{"compound": "anatase TiO2", "space_group": "I41/amd", "system": "interstitial Pd, with the pure elements as reservoirs", "method": "rev-vdW-DF2 with HSE06 band edges", "remark": "a lower state may be missing; not checked against measurements", "formation energy ΔEf with the Fermi level at the center of the bandgap [eV]": 0.67, "most stable charge state with the Fermi level at midgap [e]": 2}
{"compound": "B4C", "space_group": "Cm", "system": "interstitial Cr atom, using elemental reference phases for the atomic chemical potentials", "method": "r2SCAN with HSE06 band edges", "remark": "a lower state may be missing; not checked against measurements", "formation energy ΔEf with the Fermi level at the center of the bandgap [eV]": 4.83, "most stable charge state with the Fermi level at midgap [e]": 0.00}